formula, symmetry, case, method, remark, binding energy of the solute–vacancy pair (positive values mean binding) [eV]
HfB2 (hafnium boride), P6/mmm, "vacancy-mediated nickel diffusion, Hf-site substitutional–vacancy pair, vacancy also on the Hf site", RPBE on r²SCAN geometries, not checked against measurements; may not be converged with the cell's size, -0.27